Computed values

According to r2SCAN+rVV10 with HSE06 band edges, rock salt-structured sodium chloride (001) with a hafnium(0001) overlayer has an n-type Schottky barrier of 1.92 eV. According to r2SCAN+rVV10 with HSE06 band edges, TiO2-terminated cubic perovskite-structured strontium titanate (001) with a Pt3Sn(111) overlayer has an n-type Schottky barrier of 0.82 eV. According to r²SCAN, IrTa on amorphous Al2O3 (remark: a learned potential made the glass; this method failed a lab check: effective work function on HfO₂) has an effective metal work function of 4.089 eV. At the r2SCAN with hybrid band edges level, the gallium nitride–a-Zr0.6Ba0.4O1.16N0.29 interface (remark: a learned potential made the glass; this method failed a lab check: barrier for electrons) shows a conduction band offset of Zr0.6Ba0.4O1.16N0.29 with respect to GaN of 1.293 eV.